Computed values

ordered GeSe0.5S0.5, atomically thin sheet
functional: PBE
remark: doubtful: it includes the strain energy of another functional's geometry
mixing enthalpy ΔH_mix with respect to GeSe and GeS in the same 2D structure: 2.129 meV per atom

Ge4SeS3, sheet
functional: HSE06
remark: doubtful: it includes the strain energy of another functional's geometry
mixing enthalpy ΔH_mix with respect to GeSe and GeS in the same 2D structure: 1.176 meV per atom